Simulation summary

| compound | space group | system | theory | remark | result |
|---|---|---|---|---|---|
| polar orthorhombic (Pca21) Hf0.5Zr0.5O2 with Sc on 12.5% of the cation sites and W on 6.25% of the cation sites | - | stress-free, one quasi-random Hf13Zr13Sc4W2O64 cell, single domain, axis 1 the long one and 3 along the polarization as counted from fluorite | DFT-LDA | not checked against measurements | elastic constant C11 373 GPa; elastic constant C22 382 GPa; elastic constant C33 373 GPa; elastic constant C23 127 GPa; elastic constant C13 114 GPa; elastic constant C12 147 GPa |
| 4H-SiC | P6₃mc | chlorine–titanium defect pair (Cl_C–Ti_Si), 4H polytype, charge 0, spin 1/2, on the quasi-cubic site of C and the quasi-cubic site of Si, about Cs symmetry, nucleus: Ti with 4 C at 1.96 to 2.39 Å, 1 Cl at 2.41 Å and 1 Si at 2.64 Å, part of the defect and with the most spin | HSE06 hybrid DFT | transition-metal guests' couplings missed their lab check; the ground state is unsure; the orbital term is left out, and may be large | ⁴⁷Ti anisotropic hyperfine coupling b (A∥ = a + 2b) 12.4 MHz |
| quartz (SiO₂) | P3₂21 | phosphorus–vacancy defect pair (P_Si–V_Si), M_tot = 1 μ_B at q = 0, M_tot = 0 μ_B at q = -1, metastable state at q = 0 | HSE06 hybrid DFT | such values missed their lab check | full width at half maximum of the emission band at 0 K for electron capture at charge 0 0.84 eV; emission linewidth at 0 K for hole capture by the -1 charge state 0.52 eV |
| ZrHfO₄ | Pc | aluminum–scandium defect pair (Al_Zr–Sc_Hf), polar orthorhombic phase, Hf and Zr in alternate (001) planes, charge -1, spin 1/2, about C1 symmetry, nucleus: Zr with 7 O at 2.01 to 2.41 Å, 2.41 Å from the atom with the most spin | PBEsol on HSE06 geometries | this charge is never the stable one; the isotropic part lacks core polarization | ⁹¹Zr anisotropic hyperfine coupling constant b (A∥ = a + 2b) 0.21 MHz |
| ScAl7N8 | Cm | Ir on Sc's site, an ordered alloy, with the pure elements as reservoirs | r2SCAN with HSE06 band edges | not checked against measurements | defect formation energy E^f for a mid-gap Fermi level 7.54 eV; equilibrium charge state for a mid-gap Fermi level 1 e |
| a-SiC:H with 42 at.% H (modeled as Si₄₀C₄₄H₆₀) | - | reaction Si-C + HBr → Si-Br + H-C of one molecule with one Si-C bond, for cleavage of one typical Si–C bond of length 1.92 Å, Si center bound to 4 C, departing C bound to 2 H and 2 Si, angles at C of 103°, 109° and 120° to the bond | r2SCAN+rVV10 | barely checked against measurements; the glass is a bond-switching model; other bonds change too; probably about 0.2 eV too low, to judge by coupled cluster on molecules; the highest of 2 saddles; a higher saddle may lie on the way | transition-state energy relative to the gas-phase molecule and pristine glass 3.44 eV; activation barrier ΔE‡ referenced to the molecule's most stable precursor state at the bond 0.31 eV |
| single interstitial Cr atom in a-InGaZnO₄ | - | defect charge +4, energetically preferred site of each cell, arithmetic mean over cells | r2SCAN meta-GGA | this method missed its lab check; a learned potential made the glass | nearest-neighbour distance from Cr 1.77 Å |
| Co | P63/mmc | in shear on (11-20) along [0001], other stresses relaxed | DFT (PBEsol) | past the first instability in PBEsol | d_min(Co–Co) at peak stress (neighbor pairs of the unstrained lattice) 2.34 Å; largest separation of initially neighboring cobalt atoms at the highest stress reached 2.65 Å |